DFT results

## dissociation of adsorbed AlH(CH₃)₂ into adsorbed Al(CH₃)₂ and H on the Cl-covered, Al-terminated Al₃Ti(110) surface (10.0 Cl nm⁻²), 1.4 nm² cell
optB88-vdW//rev-vdW-DF2 results
remark: the same calculation in rev-vdW-DF2 missed its lab check on clean surfaces' barriers; the surface itself rearranges; the layer rearranges into a lower form than its reference; an adsorbed state may be short-lived; the layer has a lower arrangement that the search missed; the barrier may be far too high, as the path may not begin at the reactant's lowest pose; the saddle has no imaginary mode on a rigid slab; may include a further rebuilding of the surface
activation barrier for the back reaction starting from separately adsorbed products: 0.80 eV

## hydroxylated α-cristobalite SiO₂(101) (single silanols, 4.9 OH/nm²), band of the antisymmetric deformation of CH3 bonded to Si (6 modes per cell) at the reacting site before the step O-SiMe3* + [AlMe2(OiPr)]2 → O-Al2Me3(OiPr)2* + SiMe4 (earlier: SiMe3(NMe2) binds at O-H and loses NMe2 as HNMe2), 1.6 nm² cell
PBEsol results
remark: not checked against measurements
IR intensity per cell with the field normal to the surface: 11 km/mol

## wet-etch step in which aqueous F⁻ together with NH₄⁺ breaks the Ge-Si bond of Ge(OH)₃-SiH₃ (cluster model for SiGe), 3 further explicit waters, etchant at 1 mol/L, its parts already together, associative path
B3LYP-D4/C-PCM results
remark: this method missed its lab check; ωB97M-V's barriers for Ge and SiGe are far above those from measured etch rates
free energy rise between the two structures that determine the ωB97M-V barrier (25 °C): 174.2 kJ/mol

## molybdenum in Im3̄m, cubic, ordered As-for-Mo substitution (1 per 16 Mo sites), neutral Mo15As cell of symmetry Pm-3m, in tension along [100], other stresses relaxed
RPBE results
true stress at 1% tensile strain: 2.82 GPa
true stress at 2.5% tensile strain: 6.67 GPa
true stress at 5% tensile strain: 12.2 GPa
true stress at 7.5% tensile strain: 16.7 GPa
true stress at 10% tensile strain: 20.0 GPa
true stress at 12.5% tensile strain: 21.5 GPa